Computed values

According to r²SCAN+rVV10, the Ti (0001)/MgWO₄ (010) interface (remark: this method failed its lab check) has a work of interfacial separation per unit area of 2.84 J m⁻², an adhesion energy W_ad (capped at twice the metal's surface energy) of 2.84 J m⁻² and a contact angle (CA) of 80 °.
At the r²SCAN+rVV10 level, a SrMg (110)/LiPb (112̄0) junction shows an interface separation energy of 1.19 J m⁻², a shortest interatomic distance across the interface of 3.07 angstrom and a contact potential across the interface of -0.86 eV.
At the r²SCAN+rVV10 level, a hexagonal C (0001)/PbZrO₃ (100) junction (remark: this method failed a lab check: work of separation) shows an interface separation energy of 0.32 J m⁻².
According to r²SCAN+rVV10, a ZrSe₃ (001)/BAs (110) junction has an interface separation energy of 0.44 J m⁻², a shortest interatomic distance across the interface of 2.01 angstrom and an interface dipole of -0.11 eV.
According to r²SCAN+rVV10, Pnma PtSi(100) on C2/c PrNbO4(010) (remark: this method failed a lab check: work of separation) has an interface separation energy of 1.06 J m⁻².
According to r²SCAN+rVV10, a Ba₂MgWO₆ (100)/BaSrTi₂O₆ (110) [perovskite (100)] junction has an interface separation energy of 2.86 J m⁻², a shortest interatomic distance across the interface of 1.85 angstrom and an interface dipole of -2.84 eV.
At the r²SCAN+rVV10 level, a Sr₂Ru₃O₁₀ (100)/IrO₂ (101) junction shows an interface separation energy of 1.38 J m⁻², a shortest interatomic distance across the interface of 1.97 angstrom and a contact potential across the interface of -1.19 eV.
According to r²SCAN+rVV10, a SrO₂ (001)/GeSb₂Te₄ (0001) junction has an interface separation energy of 0.35 J m⁻², a shortest interatomic distance across the interface of 3.28 angstrom and an interface dipole of -0.13 eV.
At the r²SCAN+rVV10 level, I4/mcm Zr2Ni(211) on Im-3m Nb(110) shows an interface separation energy of 3.99 J m⁻², a shortest interatomic distance across the interface of 2.48 angstrom and a contact potential across the interface of -0.79 eV.
According to r²SCAN+rVV10, a SrCaGe (001)/Nb₂O₅ (100) junction has an interface separation energy of 1.54 J m⁻², a shortest interatomic distance across the interface of 2.28 angstrom and an interface dipole of -2.46 eV.
At the r²SCAN+rVV10 level, a Zr₅Al₃C (101̄0)/Sc₂O₃ (110) junction (remark: this method failed a lab check: work of separation) shows an interface separation energy of 1.54 J m⁻².
At the r²SCAN+rVV10 level, the Sb (0001)/PbF₂ (111) interface (remark: this method failed a lab check: a work of adhesion's change between two substrates) shows a work of interfacial separation per unit area of 0.25 J m⁻² and an adhesion energy W_ad (capped at twice the metal's surface energy) of 0.25 J m⁻².
At the r²SCAN+rVV10 level, a Cr (100)/SnSe (010) (Cmcm) junction (remark: this method failed a lab check: work of separation) shows an interface separation energy of 1.24 J m⁻².
According to r²SCAN+rVV10, a LaLuO₃ (100)/cubic CdS (110) junction has an interface separation energy of 1.17 J m⁻², a shortest interatomic distance across the interface of 2.18 angstrom and an interface dipole of -0.95 eV.
At the r²SCAN+rVV10 level, a Ti₂AlN (0001)/tetragonal YSi₂ (001) junction shows an interface separation energy of 3.76 J m⁻², a shortest interatomic distance across the interface of 2.42 angstrom and a contact potential across the interface of 0.38 eV.
According to r²SCAN+rVV10, an Ag (100)/CoSi (100) junction has an interface separation energy of 2.18 J m⁻², a shortest interatomic distance across the interface of 2.45 angstrom and a contact potential across the interface of -0.33 eV.
At the r²SCAN+rVV10 level, the Pd (001)/CaTiO₃ (001) interface (remark: this method failed a lab check: a work of adhesion's change between two substrates) shows a work of interfacial separation per unit area of 1.23 J m⁻², an adhesion energy W_ad (capped at twice the metal's surface energy) of 1.23 J m⁻² and a contact angle (CA) of 114 °.
At the r²SCAN+rVV10 level, a Ta₂N (112̄1̄)/AgScSe₂ (101̄2) junction (remark: this method failed a lab check: work of separation) shows an interface separation energy of 1.90 J m⁻².
According to r²SCAN+rVV10, R-3m Ba3V2O8(0001) on Pnna BiNbO4(010) has an interface separation energy of 0.81 J m⁻², a shortest interatomic distance across the interface of 2.20 angstrom and an interface dipole of -0.56 eV.
At the r²SCAN+rVV10 level, Pnnm In4Se3(010) on P21/c NdS2(100) shows an interface separation energy of 0.42 J m⁻², a shortest interatomic distance across the interface of 3.11 angstrom and an interface dipole of -0.35 eV.
At the r²SCAN+rVV10 level, an Os (0001)/ScSe (100) junction shows an interface separation energy of 2.43 J m⁻², a shortest interatomic distance across the interface of 2.55 angstrom and a contact potential across the interface of 2.47 eV.
At the r²SCAN+rVV10 level, a hexagonal C (0001)/AuSn₄ (001) junction shows an interface separation energy of 0.28 J m⁻², a shortest interatomic distance across the interface of 3.49 angstrom and a contact potential across the interface of 0.17 eV.
At the r²SCAN+rVV10 level, a HfC (100)/Nb₄AlC₃ (0001) junction shows an interface separation energy of 3.37 J m⁻², a shortest interatomic distance across the interface of 2.37 angstrom and a contact potential across the interface of -0.43 eV.
At the r²SCAN+rVV10 level, CuAu(101) on Ta2Si(101) (CuAl2 structure) shows a work of interfacial separation per unit area of 3.57 J m⁻², an adhesion energy W_ad (capped at twice the metal's surface energy) of 2.81 J m⁻², a contact angle (CA) of 0 ° and a film–substrate separation of 1.90 angstrom.